Simulation summary

With HSE06, we obtain for interstitial hydrogen near the interface of an Al2O3 layer on In-terminated InP(001) (9.1 Å into the InP from interface 1, the upper cation-terminated (001) face of InP against Al2O3, bonded to 1 P at charge +1, bonded to 1 In at charge -1) (remark: one site in one model; a metastable level; its depth differs with its charge; this method missed its lab check) a transition level above valence band of InP (0/-1) of 0.99 eV, a transition level below conduction band of InP (0/-1) of 0.33 eV, a transition level above valence band of amorphous Al2O3 (0/-1) of 2.79 eV and a transition level below conduction band of amorphous Al2O3 (0/-1) of 2.65 eV.